Computed values

r2SCAN+rVV10 predicts that K2Hg (#194) has a mass density of 3.10 g/cm3, an E_hull (compound itself excluded from the hull) of 112 meV per atom, a cohesive energy of the solid of 0.91 eV per atom and a total DOS at the Fermi energy of 0.57 per eV per atom.
r²SCAN predicts that Pb7HgCr8O32 (P1) has a mass density of 6.11 g/cm3 and a cohesive energy of the solid of 4.60 eV per atom.
r2SCAN+U gives Ti5IrO12 (#65) a mass density of 5.47 g/cm3 and a total DOS at the Fermi energy of 0.067 per eV per atom.
r2SCAN+rVV10 gives KB2C4N (#1) a mass density of 1.98 g/cm3 and a cohesive energy of the solid of 6.58 eV per atom.
r²SCAN predicts that Hf5Si3 (#193) has a mass density of 11.06 g/cm3, an E_hull (compound itself excluded from the hull) of 38 meV per atom, a cohesive energy of the solid of 6.51 eV per atom and a total DOS at the Fermi energy of 0.36 per eV per atom. Measurements on it find a density of 10.8 g/cm³ (D8_8 hexagonal, calculated from lattice constants).
r²SCAN predicts that Bi2Al8O15 (C2/c) has a mass density of 5.81 g/cm3, an E_hull (compound itself excluded from the hull) of 35 meV per atom and a cohesive energy of the solid of 5.92 eV per atom.
r2SCAN+rVV10 gives LaIr2Si2 (I4/mmm) a mass density of 11.00 g/cm3, an E_hull (compound itself excluded from the hull) of -87 meV per atom, a cohesive energy of the solid of 6.93 eV per atom and a total DOS at the Fermi energy of 0.32 per eV per atom.
r²SCAN gives RaBaGaTaO6 (#216) a mass density of 8.81 g/cm3, an E_hull (compound itself excluded from the hull) of 19 meV per atom and a cohesive energy of the solid of 6.08 eV per atom.